First-principles data

crystal & space group & case & functional & electronic DOS in a window of about ±0.4 eV centered on the Fermi energy [states/eV per atom] \\
\hline
Zr$_{6}$NiSi$_{5}$ & C2/m, No. 12 & close dopant pair & r2SCAN & 0.547 \\
In$_{3}$GaP$_{2}$Sb$_{2}$ & Pm, No. 6 & substitutional Cd impurity at the In site (CdIn) (site 1 of 3), 1/12 substitution & r²SCAN+rVV10+SOC & 0.121 \\